tetragonal CdIn$_4$I$_6$ in P4/mnc, #128 by r2SCAN+rVV10 and r2SCAN → vibrational frequency with the highest IR intensity 37 cm-1, integrated IR intensity (strongest peak) 387 km/mol, sum of IR intensities 1531 km/mol, wavenumber of the highest-lying longitudinal polar phonon 152 cm-1
cubic ZnCr$_5$Se$_8$ in F-43m, #216, at T = 600 K by r2SCAN → frequency at which the normalised accumulated lattice thermal conductivity reaches 50% 42 cm-1, frequency at which the normalised accumulated lattice thermal conductivity reaches 90% 98 cm-1
cubic Ni$_7$Si in Fm-3m, #225 by r2SCAN → dν/dP of the highest-wavenumber mode 3.1 cm-1/GPa, Grüneisen parameter of the highest-frequency mode 2.07, lowest mode Grüneisen constant from 50 cm-1 upwards 1.38, B$_0$ 223 GPa
rhombohedral FeAuF$_6$ in R-3, #148 by r2SCAN+U → Fe root mean square displacement (1D RMSD) at 0 K 0.040 Å, Au root mean square displacement (1D RMSD) at 0 K 0.031 Å, F root mean square displacement (1D RMSD) at 0 K 0.066 Å
orthorhombic BaAl$_2$Si$_2$ in Cmcm, #63 by r2SCAN + SOC (remark: The undoped crystal's own electrons and holes change the coefficient by 10 μV/K or more up to 10²¹ per cm³ at 300 K, up to 10²¹ at 600 K and up to 10²¹ at 900 K, and the second set's often at heavier doping and lower temperature too. Those values, of which some even have their sign reversed, hang on the overlap, and on giving electrons and holes the same relaxation time. r2SCAN can close a real gap) → intrinsic a-axis conductivity normalised by the relaxation time τ at 300 K 120 ×10¹⁸ per Ω m s, intrinsic a-axis conductivity normalised by the relaxation time τ at 600 K 130 ×10¹⁸ per Ω m s, intrinsic a-axis conductivity normalised by the relaxation time τ at 900 K 130 ×10¹⁸ per Ω m s, undoped electrical conductivity over relaxation time along the b axis at 300 K 110 ×10¹⁸ per Ω m s, undoped electrical conductivity over relaxation time along the b axis at 600 K 110 ×10¹⁸ per Ω m s, undoped electrical conductivity over relaxation time along the b axis at 900 K 110 ×10¹⁸ per Ω m s
monoclinic BiCu(PO$_4$)$_2$ in P2$_1$/m, #11 by r2SCAN → NN P–O separation 1.51 Å, NN Cu–O separation 1.87 Å, NN Bi–O separation 2.19 Å
K2CuTaSe4 in Fddd, at 300 K by r2SCAN+rVV10 → ω at 50% κ$_{ph}$ accumulation (100 nm grains) 34 cm-1, ω at 90% κ$_{ph}$ accumulation (100 nm grains) 73 cm-1
monoclinic AgTeO$_4$ in P2$_1$/c, #14, at T = 300 K by r2SCAN → 3rd-order/2nd-order force ratio in percent for thermal displacements with classical statistics 15, percentage of the inverse lifetime of heat-carrying phonons due to four-phonon collisions 4, percentage of lattice thermal conductivity from wave-like tunnelling 2